Computed values

We ran DFT (PBE) on a Cl substitutional on F (next to 2 Co and 1 Mn) in CoMnF4 [Cmm2] (1 in 16) and found that its net spin magnetization integrated over the cell is 0.000 μB and its largest local spin magnetic moment μ_spin is 4.558 μB.

When a neutral N interstitial in phenacite-type Ge3N4 (28-atom cell) is calculated with DFT (PBEsol), the net spin magnetization integrated over the cell is 1 μB.

When a neutral As vacancy in Al2GaPAs2 [Imm2] (30-atom cell) is calculated with DFT (PBE) (remark: doubtful: the moment doesn't fit the electron count, so bands are partly filled on this k-mesh), the net spin magnetization integrated over the cell is 0.777 μB and the largest local spin magnetic moment μ_spin is 0.138 μB.

We ran HSEsol on a Ta substitutional on W in WTiCN [P3m1] (25% Ta) and found that its net spin magnetization integrated over the cell is 3.331 μB and its largest local spin magnetic moment μ_spin is 0.686 μB.

We ran PBE+D3 on a Se substitutional on P in B2PN [P-4m2] (1 in 8) (remark: doubtful) and found that its net spin magnetization integrated over the cell is 0.011 μB and its largest local spin magnetic moment μ_spin is 0.000 μB.

When a Sn substitutional on As in AgK2As [Cmcm] (12.5% Sn) is calculated with r2SCAN meta-GGA, the net spin magnetization integrated over the cell is 1 μB and the largest local spin magnetic moment μ_spin is 0.254 μB.

We ran r²SCAN+D3(BJ) on an As substitutional on S (site 3 of 7) in ordered MoS1.75Se0.25 [P3m1] (14.3% As) (remark: doubtful) and found that its net spin magnetization integrated over the cell is 0.420 μB and its largest local spin magnetic moment μ_spin is 0.254 μB.

When a Cd substitutional on Ga in AlGaAg2Se4 [I-4] (1 in 4) is calculated with RPBE (remark: doubtful: the moment doesn't fit the electron count, so bands are partly filled on this k-mesh), the net spin magnetization integrated over the cell is 0.769 μB and the largest local spin magnetic moment μ_spin is 0.042 μB.

We ran vdW-DF on a neutral N vacancy (site 1 of 2) in Nb2Li16N8O [R-3] (27-atom cell) and found that its net spin magnetization integrated over the cell is 1 μB and its largest local spin magnetic moment μ_spin is 0.446 μB.

When a N substitutional on O (site 2 of 3) in TiSi3O8 [Immm] (1 in 24) is calculated with PW91, the net spin magnetization integrated over the cell is 1 μB and the largest local spin magnetic moment μ_spin is 0.760 μB.

When a neutral Si vacancy (site 1 of 2) in ordered Ge0.25Si0.75O2 [P-4] (24-atom cell) is calculated with DFT (PBEsol), the net spin magnetization integrated over the cell is 3.999 μB and the largest local spin magnetic moment μ_spin is 0.770 μB.

When a Cl substitutional on Se (site 1 of 2) in Cd3SeTe2 [P3m1] (1 in 6) is calculated with DFT (PBEsol) (remark: doubtful: the moment doesn't fit the electron count, so bands are partly filled on this k-mesh), the net spin magnetization integrated over the cell is 0.545 μB and the largest local spin magnetic moment μ_spin is 0.031 μB.

We ran RPBE on a Ba substitutional on K in TiK2F6 [P-3m1] (1 in 6) and found that its net spin magnetization integrated over the cell is 1 μB and its largest local spin magnetic moment μ_spin is 0.311 μB.

We ran DFT-LDA on a neutral Fe vacancy in Ni3Pt4Fe [P-4m2] (32-atom cell) (remark: doubtful) and found that its net spin magnetization integrated over the cell is 18.82 μB.

We ran DFT (PBE) on a neutral Mg vacancy in MgZnGeO4 [I212121] (28-atom cell) and found that its net spin magnetization integrated over the cell is 2 μB and its largest local spin magnetic moment μ_spin is 0.280 μB.

We ran DFT (PBE) on a Zr substitutional on Sc (site 2 of 2) in AlGaSc2O6 [R3] (1 in 8) (remark: doubtful) and found that its net spin magnetization integrated over the cell is 0.481 μB and its largest local spin magnetic moment μ_spin is 0.095 μB.

We ran DFT (PBE) on a neutral Y vacancy in AgYF4 [R-3m] (24-atom cell) (remark: doubtful) and found that its net spin magnetization integrated over the cell is 3 μB and its largest local spin magnetic moment μ_spin is 0.668 μB.

We ran SCAN on N substituting for O in rutile GeO2 [P42/mnm] (1 in 16) and found that its net spin magnetization integrated over the cell is 1 μB and its largest local spin magnetic moment μ_spin is 0.638 μB.

We ran DFT-LDA on a Ge substitutional on Hf (next to 6 S) in HfSSe [P-3m1] (1 in 8) and found that its net spin magnetization integrated over the cell is 0.000 μB and its largest local spin magnetic moment μ_spin is 0.000 μB.

When Te substituting for I in KIF4 [Fmmm] (1 in 4) is calculated with r2SCAN meta-GGA, the net spin magnetization integrated over the cell is 1 μB and the largest local spin magnetic moment μ_spin is 0.491 μB.

We ran DFT (PBE) on a neutral Sr vacancy in Sr3LiSbO6 [R-3c] (44-atom cell) and found that its net spin magnetization integrated over the cell is 2 μB and its largest local spin magnetic moment μ_spin is 0.124 μB.

When a P substitutional (site 2 of 4) in Si clathrate VIII (2.17% P) is calculated with DFT (PBEsol) (remark: doubtful: the moment doesn't fit the electron count, so bands are partly filled on this k-mesh), the net spin magnetization integrated over the cell is 0.756 μB and the largest local spin magnetic moment μ_spin is 0.007 μB.

We ran DFT (PBE) on a neutral Nb vacancy (site 1 of 3) in Nb5TaN6 [Pmm2] (24-atom cell) (remark: doubtful: the moment doesn't fit the electron count, so bands are partly filled on this k-mesh) and found that its net spin magnetization integrated over the cell is 1.126 μB and its largest local spin magnetic moment μ_spin is 0.200 μB.

When a N substitutional on O in ordered Hf0.5Zr0.5O2 [I4_1/a] (12.5% N) is calculated with DFT (PBEsol), the net spin magnetization integrated over the cell is 1 μB and the largest local spin magnetic moment μ_spin is 0.608 μB.

We ran r2SCAN meta-GGA on a Te substitutional on I in rock-salt NaI (1 in 16) and found that its net spin magnetization integrated over the cell is 1 μB and its largest local spin magnetic moment μ_spin is 0.409 μB.

When a neutral O vacancy (next to 2 Nb) in NbFeBa2O6 [P4/mmm] (30-atom cell) is calculated with HSEsol (remark: not the ground state), the net spin magnetization integrated over the cell is 13.67 μB and the largest local spin magnetic moment μ_spin is 3.889 μB.

When a Cu substitutional on Zn in cubic perovskite ZnKF3 [Pm-3m] (1 in 8) is calculated with vdW-DF-cx, the net spin magnetization integrated over the cell is 1 μB and the largest local spin magnetic moment μ_spin is 0.680 μB.

When a Cl substitutional on O (site 2 of 3) in CrO3 [Ama2] (1 in 24) is calculated with PBE+D3(BJ), the net spin magnetization integrated over the cell is 1.003 μB and the largest local spin magnetic moment μ_spin is 0.887 μB.

We ran revPBE on a Cd substitutional on Al (site 1 of 2) in ordered Ga0.5Al0.5N [P3m1] (1 in 8) (remark: doubtful) and found that its net spin magnetization integrated over the cell is 0.375 μB and its largest local spin magnetic moment μ_spin is 0.046 μB.

We ran SCAN on a P substitutional on O in NiO [R-3m] (1 in 14) (remark: doubtful) and found that its net spin magnetization integrated over the cell is 0.000 μB and its largest local spin magnetic moment μ_spin is 1.569 μB.

When Cl substituting for S (next to 3 In) in InGaSSe [R3m] (1 in 8) is calculated with rev-vdW-DF2 (remark: doubtful), the net spin magnetization integrated over the cell is 0.495 μB and the largest local spin magnetic moment μ_spin is 0.025 μB.

When an Ag substitutional on Cd in B1 CdS (1 in 16) is calculated with r²SCAN+rVV10 (remark: doubtful), the net spin magnetization integrated over the cell is 0.407 μB and the largest local spin magnetic moment μ_spin is 0.073 μB.